DFT results

Crystal & Symmetry & Case & Method & Remark & Specific surface energy [J/m^2] \\
\hline
SnSiO4 & I41/amd & (110) surface, 4.6 Å film & DFT-PBEsol & doubtful: it includes the strain energy of another functional's geometry & 1.16 \\
γ-MoC & - & (11$\bar{2}$0) face, 10.2 Å thick film & DFT-PBE & - & 3.30 \\
TaW$_2$ & P$\bar{3}$m1 & (10$\bar{1}$0) face, 3.9 Å thick film & DFT-PBEsol & doubtful: it includes the strain energy of another functional's geometry & 3.57 \\
monoclinic GaAlO$_3$ & C2/m & (100) face, 11.8 Å thick film & PET-OMat-S+D3(BJ) (machine-learned potential) & - & 0.72 \\